Simulation summary

| Compound | Symmetry | Case | Theory | Remark | Result |
|---|---|---|---|---|---|
| Al5BO5 | #143 | - | r²SCAN | - | volume 12.3 Å³ per atom |
| Al2InF7 | #26 | - | an optimally tuned hybrid (PBE-based, with a spin-orbit correction) | - | computed excess of the least direct gap over the band gap, by the optimally tuned hybrid 0.91 eV |
| hexagonal divanadium nitride | - | - | r²SCAN | - | bulk modulus 287 GPa |
| C15 Laves phase Pd2Ba | - | - | r²SCAN | - | net moment 0.00 μB per atom |
| FeAlN2 | P-4m2 | - | r²SCAN | - | volume 10.7 Å³ per atom |
| CdCs2GeTe4(201) slab | #121 | - | r2SCAN+rVV10 | - | surface energy 0.34 J/m² |
| thallium(I) fluoride-I | - | - | rev-vdW-DF2 | - | computed band gap 2.92 eV |
| ZrHf2N4 | #227 | - | r²SCAN | - | density 8.97 g/cm³; energy above competing phases 18 meV/atom; cohesive energy 7.20 eV/atom |
| indium(III) sulfide | #70 | temperature: 300, carriers: electrons, doping: 19 | r²SCAN | - | longitudinal modulus, as AMSET was given it 92 GPa |
| Bi2Be2Na | #139 | - | r²SCAN | - | net moment 0.00 μB per atom |
| CdBa2As2 | #6 | - | r²SCAN | - | density 5.52 g/cm³; energy above competing phases 45 meV/atom; cohesive energy 3.29 eV/atom |
| Re4TlRb2CsTe8Se2 | #146 | - | r2SCAN+rVV10 | - | density 6.43 g/cm³; cohesive energy 3.94 eV/atom |
| LaScSiO | P4/nmm | - | r²SCAN | - | net moment 0.00 μB per atom |
| Ir2BiSbSe2 | #4 | - | r2SCAN with the gap of HSE06, with independent particles | - | film's extinction coefficient k at 365 nm 2.58; film's refractive index n at 365 nm 3.91 |
| V4TiC | #129 | - | r²SCAN | - | volume 12.7 Å³ per atom |
| t-platinum dibismuthide | - | - | rev-vdW-DF2 | - | net moment 0.00 μB per atom |
| Y2TiNb3N8 | Cm | - | r²SCAN | - | bulk modulus 237 GPa |
| W7Ti | #229 | - | r2SCAN, for the best-conducting or the mean polarisation | above a zero of ε1 at 2.40 eV that is too damped to count | energy of the lowest plasmon for the best-conducting or the mean polarisation 15.96 eV |
| zircon-type tantalum borate | - | temperature: 300 | Boltzmann equation in the hybrid HSE06 | - | mean lattice thermal conductivity at 300 K by the Boltzmann equation in HSE06 48.48 W/(m K); lattice thermal conductivity in its worst direction at 300 K by the Boltzmann equation in HSE06 44.77 W/(m K); ratio of the best direction's lattice thermal conductivity to the worst's at 300 K by the Boltzmann equation in HSE06 1.25; mean width of the phonons, as a share of their frequency, at 300 K by the Boltzmann equation in HSE06 0.62 %; share of the lattice thermal conductivity that is tunnelling between modes at 300 K by the Boltzmann equation in HSE06 0.94 % |
| Ga3Al4 | R-3m | spin-orbit: if heavy | phonons alone in r2SCAN, at 300 K | - | phonon-limited resistivity at 300 K 6.98 μΩ cm; mean free path of electrons at 300 K in r2SCAN, with any correction for spin-orbit coupling 11.1 nm |
| ZnLaO(10-11) slab | #166 | - | r²SCAN | - | work function 3.10 eV |
| Ca2TiO4 | Fd-3m | - | HSE | - | net moment 0.00 μB per atom |
| zinc tantalate | #60 | - | r2SCANh | - | energy of formation -2.81 eV per atom |
| AlMgLiF6 | #149 | temperature: 300 | GGA-PBEsol | - | lattice thermal conductivity along c at 300 K by the Boltzmann equation in PBEsol 6.78 W/(m K) |